Simulation summary

| crystal | space group | system | functional | remark | isotropic hyperfine coupling constant of ¹⁷⁷Hf [MHz] | ¹⁷⁷Hf anisotropic hyperfine parameter b (A∥ = a + 2b) [MHz] |
|---|---|---|---|---|---|---|
| ferroelectric orthorhombic HfO₂ | - | complex formed by a native O interstitial and a native O interstitial (Oᵢ–Oᵢ), charge -1, spin 1/2, about C1 symmetry, nucleus: Hf with 9 O at 2.03 to 2.85 Å, 2.08 Å from the atom with the most spin | DFT-HSE06 | this charge is never the stable one; the electron may be partly the host's own; the isotropic part lacks core polarization | -25.5 | 0.89 |
| HfO₄Zr | No. 7 | complex formed by Y on the Hf site and Y on the Zr site (YHf–YZr), polar orthorhombic phase, Hf and Zr in alternate (001) planes, charge -1, spin 1/2, about C1 symmetry, nucleus: Hf with 7 O at 2.06 to 2.22 Å, 2.12 Å from the atom with the most spin | r2SCAN on HSE06 geometries | this charge is never the stable one; the isotropic part lacks core polarization | -18.0 | -0.56 |
| HfSiO4 | I41/amd | La on Hf's site next to La on Hf's site, charge 0, spin 1, about C1 symmetry, nucleus: Hf with 8 O at 2.03 to 2.30 Å, 2.09 Å from the atom with the most spin | DFT-HSE06 | the defect's images may have set the spin's place; the isotropic part lacks core polarization | -8.91 | -0.30 |